First-principles data

Compound & Symmetry & System & Theory & Remark & Calculated VBM–CBM gap [eV] \\
\hline
Rb$_{2}$PbCdCl$_{6}$ & #123 & - & HSE06@PBE & - & 1.81 \\
Nb$_{2}$BO & #166 & - & LAK & - & 0.00 \\
Hf$_{2}$Sn$_{2}$PtTe$_{10}$ & #156 & - & HSE06 & - & 0.00 \\
Ga4PSb2As & Pm & on the lattice of In4PSb2As & HSE06 & doubtful: the step to a band edge, which was taken from another method's bands, may not hold here & 0.00 \\